DFT results

According to HSE06, Se on O's site in monoclinic ZrO2 in P21/c (charge +1, spin 1/2, on the O site with 3 Zr at a mean 2.09 Å, about C1 symmetry, nucleus: Zr with 6 O at 2.05 to 2.28 Å and 1 Se at 2.54 Å, 2.54 Å from the atom with the most spin) (remark: this charge is never the stable one; the isotropic part is numerically unsure by about 3 MHz; the isotropic part lacks core polarization) has a principal ⁹¹Zr hyperfine value (smallest in size) of -10.0 MHz, a principal ⁹¹Zr hyperfine value (middle in size) of -10.8 MHz and a principal ⁹¹Zr hyperfine value (largest in size) of -25.0 MHz.